First-principles data

A complex of Al replacing Hf and Sn replacing Hf in monoclinic hafnia (P2₁/c) was studied in DFT-HSE06, where its binding energy of the complex for E_F at midgap (energy released on pairing) equals 0.09 eV, its binding energy of the complex for E_F at the CBM (energy released on pairing) equals 0.23 eV and its binding energy of the complex for neutral pair from neutral constituents (energy released on pairing) equals 0.07 eV.